DFT results

beta-Si₃N₄ (space group #176), point defect Ta_Si, charge 0, spin 1/2, about Cs symmetry, nucleus: Si with 4 N at 1.73 to 1.74 Å, 4.59 Å from the atom with the most spin by r²SCAN on HSE06 geometries (remark: the isotropic part lacks core polarization) → isotropic ²⁹Si hyperfine coupling a -23.9 MHz, axial ²⁹Si hyperfine coupling b (A∥ = a + 2b) -1.53 MHz
diamond cubic Si (space group Fd-3m), B on Si's site next to interstitial Si, charge 0, spin 1/2, about Cs symmetry, nucleus: Si with 4 Si at 2.35 to 2.36 Å, 5.61 Å from the atom with the most spin, mean of 2 alike by DD-PBE0 on HSE06 geometries (remark: this charge is never the stable one; the isotropic part lacks core polarization) → isotropic ²⁹Si hyperfine coupling a -23.2 MHz, axial ²⁹Si hyperfine coupling b (A∥ = a + 2b) -2.20 MHz
3C-SiC (space group F-43m), O on C's site next to a vacancy of Si, 3C polytype, charge +1, spin 3/2, about C3v symmetry, nucleus: Si with 4 C at 1.88 to 1.89 Å, 4.6 Å from the atom with the most spin, mean of 3 alike by HSE06 (remark: a state with opposed spins is lower; not HSE06's ground state; the isotropic part lacks core polarization) → isotropic ²⁹Si hyperfine coupling a -2.03 MHz, axial ²⁹Si hyperfine coupling b (A∥ = a + 2b) -0.46 MHz
alpha-quartz SiO2 (space group P3221), Al on Si's site next to B on Si's site, charge -1, spin 1/2, about C1 symmetry, nucleus: Si with 4 O at 1.60 to 1.62 Å, 3.61 Å from the atom with the most spin by r²SCAN on HSE06 geometries (remark: HSE06, which gave the structure, may spread the hole too far; the isotropic part lacks core polarization) → isotropic ²⁹Si hyperfine coupling a 3.77 MHz, axial ²⁹Si hyperfine coupling b (A∥ = a + 2b) -0.67 MHz